With rev-vdW-DF2, we obtain for Sn2PtS6 in #12 (remark: without LO-TO splitting) a highest phonon wavenumber at q = 0 (without LO–TO splitting) of 333 cm^-1.

Calculations on IrCu2 in P-3m1 with PET-OMat-S (machine-learned potential) (remark: without LO-TO splitting) yield a highest phonon wavenumber at q = 0 (without LO–TO splitting) of 239 cm^-1.

Calculations on Ca2RhZn3 in P63/mmc with PBEsol (remark: without LO-TO splitting) yield a highest phonon wavenumber at q = 0 (without LO–TO splitting) of 218 cm^-1.

Calculations on Zr6Mn7 in R-3m with r2SCAN (remark: without LO-TO splitting) yield a highest phonon wavenumber at q = 0 (without LO–TO splitting) of 274 cm^-1.

Calculations on Co4NiCu2 in #166 with PBEsol (remark: without LO-TO splitting) yield a highest phonon wavenumber at q = 0 (without LO–TO splitting) of 296 cm^-1.

With PET-OMat-S (machine-learned potential), we obtain for CdZn4SeTe4 in #44 (remark: without LO-TO splitting) a highest phonon wavenumber at q = 0 (without LO–TO splitting) of 199 cm^-1.

Calculations on Hf2Fe3Sn in #194 with PBEsol (remark: without LO-TO splitting) yield a highest phonon wavenumber at q = 0 (without LO–TO splitting) of 325 cm^-1.

With EAM (force field), we obtain for Fe2Co2PtNi in P-3m1 (remark: without LO-TO splitting) a highest phonon wavenumber at q = 0 (without LO–TO splitting) of 296 cm^-1.

Calculations on CrTiCN in #99 with SevenNet-l3i5 (machine-learned potential) (remark: without LO-TO splitting) yield a highest phonon wavenumber at q = 0 (without LO–TO splitting) of 863 cm^-1.

With PBEsol, we obtain for Ga3Al2N2P3 in Cm (remark: without LO-TO splitting) a highest phonon wavenumber at q = 0 (without LO–TO splitting) of 648 cm^-1.

With PBEsol, we obtain for Ca2PtAu in #11 (remark: without LO-TO splitting) a highest phonon wavenumber at q = 0 (without LO–TO splitting) of 213 cm^-1.

With PET-OMat-S (machine-learned potential), we obtain for AuSnBi2 in #59 (remark: without LO-TO splitting) a highest phonon wavenumber at q = 0 (without LO–TO splitting) of 123 cm^-1.

Calculations on TaRuAu in #107 with PBEsol (remark: without LO-TO splitting) yield a highest phonon wavenumber at q = 0 (without LO–TO splitting) of 211 cm^-1.

With PBEsol, we obtain for SrCuAsF in P4/nmm (remark: without LO-TO splitting) a highest phonon wavenumber at q = 0 (without LO–TO splitting) of 294 cm^-1.

With PBEsol, we obtain for Sc6WSb2 in #189 (remark: without LO-TO splitting) a highest phonon wavenumber at q = 0 (without LO–TO splitting) of 283 cm^-1.

Calculations on CaPtPdGa5 in #44 with SevenNet-l3i5 (machine-learned potential) (remark: without LO-TO splitting) yield a highest phonon wavenumber at q = 0 (without LO–TO splitting) of 252 cm^-1.

Calculations on MgSc2Mn in #123 with PBEsol (remark: without LO-TO splitting) yield a highest phonon wavenumber at q = 0 (without LO–TO splitting) of 268 cm^-1.

Calculations on ZrPd2O6 in #162 with SevenNet-l3i5 (machine-learned potential) (remark: without LO-TO splitting) yield a highest phonon wavenumber at q = 0 (without LO–TO splitting) of 691 cm^-1.

Calculations on ZrNbCAs in #164 with PBEsol (remark: without LO-TO splitting) yield a highest phonon wavenumber at q = 0 (without LO–TO splitting) of 596 cm^-1.

With SevenNet-l3i5 (machine-learned potential), we obtain for HfZr3NbN5 in Imm2 (remark: without LO-TO splitting) a highest phonon wavenumber at q = 0 (without LO–TO splitting) of 511 cm^-1.

With SevenNet-l3i5 (machine-learned potential), we obtain for Hf4C2AsTe in #187 (remark: without LO-TO splitting) a highest phonon wavenumber at q = 0 (without LO–TO splitting) of 560 cm^-1.

With PET-MAD-S 1.6 (machine-learned potential), we obtain for Au3Cu2 in C2/m (remark: without LO-TO splitting) a highest phonon wavenumber at q = 0 (without LO–TO splitting) of 161 cm^-1.

With SevenNet-0 (machine-learned potential), we obtain for IrNi in #141 (remark: without LO-TO splitting) a highest phonon wavenumber at q = 0 (without LO–TO splitting) of 209 cm^-1.

With PET-OMAD-S (machine-learned potential), we obtain for V5Al3 in I-4m2 (remark: without LO-TO splitting) a highest phonon wavenumber at q = 0 (without LO–TO splitting) of 373 cm^-1.

With PBEsol, we obtain for AuInSn2 in R3m (remark: without LO-TO splitting) a highest phonon wavenumber at q = 0 (without LO–TO splitting) of 134 cm^-1.

With MACE-MPA-0 (machine-learned potential), we obtain for Ba2Sr6Ca in #12 (remark: without LO-TO splitting) a highest phonon wavenumber at q = 0 (without LO–TO splitting) of 107 cm^-1.

With PET-OMAD-S (machine-learned potential), we obtain for HfTa6Mo2 in C2/m (remark: without LO-TO splitting) a highest phonon wavenumber at q = 0 (without LO–TO splitting) of 202 cm^-1.

With PET-OMat-S (machine-learned potential), we obtain for TiAlNb2C4 in #12 (remark: without LO-TO splitting) a highest phonon wavenumber at q = 0 (without LO–TO splitting) of 711 cm^-1.

With PET-OMAD-S (machine-learned potential), we obtain for Zr2AuAg in #99 (remark: without LO-TO splitting) a highest phonon wavenumber at q = 0 (without LO–TO splitting) of 210 cm^-1.

With PET-OMat-S (machine-learned potential), we obtain for TaV2Ru in #216 (remark: without LO-TO splitting) a highest phonon wavenumber at q = 0 (without LO–TO splitting) of 268 cm^-1.

With PBEsol, we obtain for Zr2VN2 in #12 (remark: without LO-TO splitting) a highest phonon wavenumber at q = 0 (without LO–TO splitting) of 643 cm^-1.

Calculations on MgHgS2 in #166 with PET-OMat-S+D3(BJ) (machine-learned potential) (remark: without LO-TO splitting) yield a highest phonon wavenumber at q = 0 (without LO–TO splitting) of 373 cm^-1.